Within r2SCAN, orthorhombic Rb2ZnO2 (space group Ibam) is found to have a theoretical band-gap energy of 2.6 eV.

Cs2Pb2BrCl5 (space group Cm) was studied in r2SCANh+SOC, where its theoretical band-gap energy equals 3.3 eV.

Within HSE06, cubic TaV2Ru (space group F-43m) is found to have a theoretical band-gap energy of 0.0 eV.

Within HSE06, trigonal CsCdTlCl6 (space group P312) (+1.5% biaxial strain in the (0001) plane) is found to have a theoretical band-gap energy of 3.4 eV.

Within PBEsol, cubic TiNbMoRu (space group F-43m) is found to have a theoretical band-gap energy of 0.0 eV.

SrTiO3 (space group R-3) was studied in MS-B86bl, where its theoretical band-gap energy equals 3.9 eV. Experiment gives SrTiO3 (Pm-3m) a band gap of 3.2 eV (298 K).

Within HISS, SiGeCl4 (space group Pmn21) (+3% biaxial strain in the (100) plane) is found to have a theoretical band-gap energy of 3.3 eV.

Within PBEsol, tetragonal V2RuNiSn2 (space group I-42d) is found to have a theoretical band-gap energy of 0.2 eV.

Within HSE06, GaO (space group Immm) is found to have a theoretical band-gap energy of 3.1 eV.

Within HSE12, cubic Ti3AlB (space group Pm-3m) is found to have a theoretical band-gap energy of 0.0 eV.

Within AM05, tetragonal CdZn2STe2 (space group I-4m2) (+3% uniaxial strain along [001]) is found to have a theoretical band-gap energy of 0.6 eV.

Within LDA, tetragonal CoIn2 (space group I4/mcm) is found to have a theoretical band-gap energy of 0.0 eV.

In2GaPSb2 (space group P3m1) was studied in PBE0-1/3+SOC, where its theoretical band-gap energy equals 0.9 eV.

tetragonal LaYSn2 (space group P4/mmm) (on the lattice of LaYAl2) was studied in HISS, where its theoretical band-gap energy equals 0.0 eV.

Within evGW0@r2SCAN, monoclinic Ag2Bi2S3Se (space group C2) is found to have a theoretical band-gap energy of 1.1 eV.

triclinic RbLi2InBr4Cl2 (space group P-1) was studied in HSE06, where its theoretical band-gap energy equals 4.4 eV.